Compound, Case, Method, Remark, Polar displacement ratio u_mid/u_bulk (mid-film component along u_bulk) [%], "Modulus of the in-plane polar displacement uIP (cations relative to anions, slab centre) [angstrom]", "Cation off-centering with respect to the anion sublattice in the middle of the film, toward the positive face [angstrom]"
Pca2_1 ZrO2 (001) slab in vacuum (6 cation layers), "polar direction [001], N substituting for lattice O (positive face) and adsorbed H⁺ (negative face), each at 1 per 27 Å² cell", r²SCAN+rVV10, not checked against measurements, 109, 0.015, 0.316